{"compound": "cubic double perovskite Sr2AlNbO6", "method": "HSE06", "computed E_gap [eV]": 4.5}
{"compound": "CaPb3Te4", "space_group": "Cmmm", "method": "strained cells' stresses (r²SCAN+rVV10)", "longitudinal elastic constant supplied to AMSET [GPa]": 79}